* BrCl$_{3}$HgK$_{2}$ in Cm, monoclinic: PBEsol volume 29.5 Å³/atom
* NbRu$_{3}$ in Pmm2, orthorhombic: OFR2 volume 14.4 Å³/atom
* SSe$_{2}$TeZn$_{4}$ in P3m1, trigonal: PET-OMat-S (machine-learned potential) volume 24.2 Å³/atom
* BiO$_{2}$Y$_{2}$ in I4/mmm, tetragonal: PET-OMat-S (machine-learned potential) volume 20.5 Å³/atom